Mo2CdCaO8 (space group I-4, no. 82), (100) biaxial strain, ε = -0.5%
functional: PBEsol
calculated band gap: 2.6 eV

VK3RbO4 (space group P-1, no. 2)
functional: r²SCAN
largest spin moment on one atom: 0.910 μB

PbHfO3 (space group I4/m)
functional: PBEsol
lattice constant a: 12.98 Å
lattice constant c: 3.934 Å
density: 8.687 g/cm³
mean distance to the nearest neighbour: 2.013 Å
shortest distance from O to its first shell of neighbours: 1.915 Å
longest distance from O to its first shell of neighbours: 2.052 Å

NbTiSr2O6 (space group P4/mmm, no. 123), (001) biaxial strain, ε = +1.5%
functional: SevenNet-0 (machine-learned potential)
volume: 13 Å³ per atom

SnSi5 (space group P3m1)
functional: PBE0
calculated band gap: 1.2 eV

GeBiSbTe4, atomically thin sheet
functional: PBEsol
electron affinity: 4.3 eV

TaSi4C5 (space group Cm, no. 8)
functional: GFN1-xTB (tight binding)
elastic Debye temperature: 605.4 K

NbTi3O8 (space group Immm), -1.5% biaxial strain in the (001) plane, other dimensions held
functional: GFN1-xTB (tight binding)
energy relative to the unstrained cell: 4.865 meV/atom
mean in-plane stress, positive in tension: -6.002 GPa

NbVN2 (space group P4/mmm)
functional: PBEsol
formation energy: -1.2 eV per atom

PdPtFe2 (space group I4/mmm, no. 139)
functional: LAK
density of states within about 0.2 eV of the Fermi level: 0.520 states/eV per atom
mean Fermi velocity: 5.216 10⁵ m/s
spin polarisation near the Fermi level: -56.90 %
largest spin moment on one atom: 3.249 μB

RuZrGe2Si2 (space group C2, no. 5), -3% [010] uniaxial strain
functional: PBE
remark: doubtful: the average over energy may be far from the value at the Fermi level itself, and can even change the other way
density of states within about 0.2 eV of the Fermi level: 0.293 states/eV per atom

cubic spinel Rh2NiO4
functional: TPSS
remark: not the ground state
density of states within about 0.4 eV of the Fermi level: 0.615 states/eV per atom
largest spin moment on one atom: 1.365 μB

orthorhombic ZrSrO3 (space group Pnma, no. 62), -3% [010] uniaxial strain
functional: r²SCAN
longest distance from Sr to its first shell of neighbours: 2.920 Å
mean transverse strain: 0.733 %

ordered Mg0.5Zn0.5Zr2O5 (space group Amm2, no. 38)
functional: PBE
lowest optical phonon at the zone centre (negative if imaginary): 38.15 cm⁻¹

ReSSe, atomically thin sheet
functional: MACE-MPA-0 (machine-learned potential)
lowest optical phonon at the zone centre (negative if imaginary): 148.6 cm⁻¹

Zn4KAs3 (space group P4/mmm, no. 123)
functional: r²SCAN
density: 5.016 g/cm³
mean distance to the nearest neighbour: 2.643 Å
lattice constant a: 4.125 Å
lattice constant c: 10.22 Å
mean distance from the K site to its 20 nearest neighbours: 3.867 Å